First-principles data

With ωB97X-D3(BJ), we obtain for the exchange reaction MoO₂Cl₂(g) + Al(C₂H₅)₃(g) → MoO₂(C₂H₅)Cl(g) + Al(C₂H₅)₂Cl(g) a length of the newly formed Mo–C bond in the first product of 2.09 Å, a MBO(Mo–C) for the new bond in the first product of 1.02, a Hirshfeld charge q(Mo) in the first product of 0.88 e, a new Al–Cl bond length in the second product of 2.11 Å, an Al-Cl Mayer BO (bond formed, product 2) of 1.14 and a q(Al) (Hirshfeld, second product) of 0.56 e.

Calculations on gaseous Mo(CO)5(PF3) with PBE0-D3(BJ) yield a Mo-C bond length (central atom to ligand) of 2.046 Å, a Mo-P bond length (central atom to ligand) of 2.369 Å, a q_IAO of the central Mo of 0.07 e and a Bader charge of the central Mo atom of 1.22 e.

With ωB97X-D3(BJ), we obtain for gaseous Mo(CO)(CNMe)⁻ (doublet, anion of: carbonyl(methyl isocyanide)molybdenum) a center-to-ligand Mo-C separation of 1.852 Å and a C-Mo-C bond angle of 86 degrees.

Calculations on gaseous MoMeF5 (name: pentafluoro(methyl)molybdenum) with ωB97X-D3(BJ) yield a Mo-C internuclear distance of 2.110 Å, a shortest Mo–F bond length (central atom to ligand) of 1.833 Å, a max. central atom-ligand distance d(Mo-F) of 1.839 Å, a min ∠C-Mo-F of 75 degrees, a maximum bond angle θ(C-Mo-F) of 129 degrees and a smallest ∠(F–Mo–F) of 80 degrees.